DFT results

YNbB4 (space group Pmmm); r²SCAN; bulk modulus: 222 GPa
NaLiGeP2 (space group P2/m); r²SCAN; magnetic moment: 0.00 μB/atom